Simulation summary

Formula & Space group & Case & Theory & Néel temperature in the mean-field approximation from a fit to HSE06 energies of magnetic configurations [K] & θ$_{CW}$ (HSE06, fit to magnetic configurations) [K] & Magnon bandwidth from HSE06 energy mapping [meV] & Spin-wave velocity (HSE06, total-energy mapping) [km/s] \\
\hline
Cd3IrO6 & Ia-3 & transition: Néel & HSE06 fit to orders & 209 & -185 & 37 & 16.6 \\